First-principles data

gas-phase reaction Ir(EtCp)(cod) → Ir(EtCp) + cod, cod: 1,5-cyclooctadiene | ωB97M(2)//PBE0-D3(BJ) (remark: not checked against measurements) | bond dissociation enthalpy at 298 K: 534.1 kJ/mol
gas-phase reaction ScCp2(OMe) → ScCp2 + OMe | ωB97M(2)//PBE0-D3(BJ) (remark: not checked against measurements) | bond dissociation enthalpy at 298 K: 448.9 kJ/mol
the gas-phase reaction Fe(thd)2 → Fe(thd) + thd, thd: 2,2,6,6-tetramethyl-3,5-heptanedionato | ωB97M(2)//PBE0-D3(BJ) (remark: not checked against measurements; a ground state's spin is unsure) | bond dissociation enthalpy at 298 K: 480.8 kJ/mol
gas-phase reaction GaCl2(hfac) → GaCl2 + hfac, hfac: hexafluoroacetylacetonato | PBE0-D3(BJ) (remark: not checked against measurements) | bond dissociation enthalpy at 298 K: 416.8 kJ/mol | reaction entropy at 298 K and 1 bar: 218 J/(mol K)
gas-phase reaction Rh(CO)3(NO) → Rh(CO)2(NO) + CO | r²SCAN-D4//PBE0-D3(BJ) (remark: not checked against measurements) | bond dissociation enthalpy at 298 K: 113.3 kJ/mol
the gas-phase reaction TiCp2Me2 → TiCpMe2 + Cp | PBE0-D3(BJ) (remark: not checked against measurements) | bond dissociation enthalpy at 298 K: 310.0 kJ/mol | reaction entropy at 298 K and 1 bar: 259 J/(mol K)
gas-phase reaction HfCl3(OH) → HfCl3 + OH | r²SCAN-D4//PBE0-D3(BJ) (remark: not checked against measurements) | bond dissociation enthalpy at 298 K: 544.2 kJ/mol
the gas-phase reaction Ti(tBu)(OMe)3 → Ti(OMe)3 + tBu | CCSD(T)//PBE0-D3(BJ) | bond dissociation enthalpy at 298 K: 220.0 kJ/mol
gas-phase reaction CoCl2(NCMe) → CoCl2 + MeCN, NCMe: acetonitrile | ωB97M-V//PBE0-D3(BJ) in PySCF (remark: this method missed its lab check) | bond dissociation enthalpy at 298 K: 80.7 kJ/mol
gas-phase reaction MgCp2(NHMe2) → MgCp2 + HNMe2 | PBE0-D3(BJ) (remark: not checked against measurements) | bond dissociation enthalpy at 298 K: 54.3 kJ/mol | reaction entropy at 298 K and 1 bar: 152 J/(mol K)
gas-phase reaction InCl2(O2CH) → InCl2 + O2CH | r²SCAN-D4//PBE0-D3(BJ) (remark: not checked against measurements) | bond dissociation enthalpy at 298 K: 354.1 kJ/mol
gas-phase reaction SnF4(AsH3) → SnF4 + AsH3 | ωB97M(2)//PBE0-D3(BJ) (remark: not checked against measurements) | bond dissociation enthalpy at 298 K: 40.8 kJ/mol
gas-phase reaction GaBr3(OMe2) → GaBr3 + Me2O | PBE0-D3(BJ) (remark: this method missed its lab check) | bond dissociation enthalpy at 298 K: 87.2 kJ/mol | reaction entropy at 298 K and 1 bar: 153 J/(mol K)
gas-phase reaction InH2(SiH3) → InH(SiH3) + H | r²SCAN-D4//PBE0-D3(BJ) (remark: not checked against measurements) | bond dissociation enthalpy at 298 K: 282.6 kJ/mol
gas-phase reaction PMe2(OtBu) → PMe2 + OtBu | PBE0-D3(BJ) (remark: not checked against measurements) | bond dissociation enthalpy at 298 K: 337.5 kJ/mol | reaction entropy at 298 K and 1 bar: 189 J/(mol K)
the gas-phase reaction Cr(CO)5(NH3) → Cr(CO)4(NH3) + CO | ωB97M(2)//PBE0-D3(BJ) (remark: this method missed its lab check) | bond dissociation enthalpy at 298 K: 157.1 kJ/mol
gas-phase reaction TaCl2(OH)3 → TaCl(OH)3 + Cl | CCSD(T)//PBE0-D3(BJ) | bond dissociation enthalpy at 298 K: 416.1 kJ/mol
gas-phase reaction Ga(nPr)3 → Ga(nPr)2 + nPr | r²SCAN-D4//PBE0-D3(BJ) (remark: not checked against measurements) | bond dissociation enthalpy at 298 K: 273.1 kJ/mol
the gas-phase reaction Si(tBu)4 → Si(tBu)3 + tBu | ωB97M(2)//PBE0-D3(BJ) | bond dissociation enthalpy at 298 K: 299.6 kJ/mol
gas-phase reaction ZnEtCl → ZnEt + Cl | CCSD(T)//PBE0-D3(BJ) | bond dissociation enthalpy at 298 K: 456.5 kJ/mol
the gas-phase reaction SnCl3(OSiH3) → SnCl2(OSiH3) + Cl | r²SCAN-D4//PBE0-D3(BJ) | bond dissociation enthalpy at 298 K: 344.2 kJ/mol
gas-phase reaction TeMe(NEtMe) → TeMe + NEtMe | ωB97M(2)//PBE0-D3(BJ) (remark: not checked against measurements; spin-orbit coupling is treated only roughly) | bond dissociation enthalpy at 298 K: 177.5 kJ/mol
gas-phase reaction AuMe3(PMe3) → AuMe3 + PMe3 | ωB97M-V//PBE0-D3(BJ) (remark: this method missed its lab check) | bond dissociation enthalpy at 298 K: 176.2 kJ/mol | Gibbs energy of reaction at 298 K and 1 bar: 123 kJ/mol | Gibbs energy of reaction at 500 K and 1 bar: 86 kJ/mol | Gibbs energy of reaction at 700 K and 1 bar: 51 kJ/mol
gas-phase reaction GaMe2(OMe) → GaMe2 + OMe | PBE0-D3(BJ) (remark: not checked against measurements) | bond dissociation enthalpy at 298 K: 376.0 kJ/mol | reaction entropy at 298 K and 1 bar: 164 J/(mol K)
gas-phase reaction GaCl2(OMe) → GaCl(OMe) + Cl | PBE0-D3(BJ) (remark: not checked against measurements) | bond dissociation enthalpy at 298 K: 403.3 kJ/mol | reaction entropy at 298 K and 1 bar: 140 J/(mol K)
the gas-phase reaction GaF2Cl → GaFCl + F | ωB97M(2)//PBE0-D3(BJ) (remark: not checked against measurements) | bond dissociation enthalpy at 298 K: 503.1 kJ/mol
gas-phase reaction TaF4Br → TaF3Br + F | ωB97M-V//PBE0-D3(BJ) | bond dissociation enthalpy at 298 K: 560.3 kJ/mol | Gibbs energy of reaction at 298 K and 1 bar: 515 kJ/mol | Gibbs energy of reaction at 500 K and 1 bar: 483 kJ/mol | Gibbs energy of reaction at 700 K and 1 bar: 452 kJ/mol
gas-phase reaction NbCl4(OSiMe3) → NbCl4 + OSiMe3 | ωB97M-V//PBE0-D3(BJ) (remark: not checked against measurements) | bond dissociation enthalpy at 298 K: 382.4 kJ/mol | Gibbs energy of reaction at 298 K and 1 bar: 327 kJ/mol | Gibbs energy of reaction at 500 K and 1 bar: 287 kJ/mol | Gibbs energy of reaction at 700 K and 1 bar: 248 kJ/mol
gas-phase reaction ReBr → Re + Br | PBE0-D3(BJ) (remark: a ground state's spin is unsure) | bond dissociation enthalpy at 298 K: 255.1 kJ/mol | reaction entropy at 298 K and 1 bar: 89 J/(mol K)
gas-phase reaction TaMeCl4 → TaMeCl3 + Cl | ωB97M(2)//PBE0-D3(BJ) | bond dissociation enthalpy at 298 K: 374.9 kJ/mol
gas-phase reaction PbI4 → PbI3 + I | CCSD(T)//PBE0-D3(BJ) | bond dissociation enthalpy at 298 K: 149.8 kJ/mol
gas-phase reaction ReCp(CO)2(thf) → ReCp(CO)2 + THF, thf: tetrahydrofuran | ωB97M(2)//PBE0-D3(BJ) (remark: not checked against measurements) | bond dissociation enthalpy at 298 K: 139.4 kJ/mol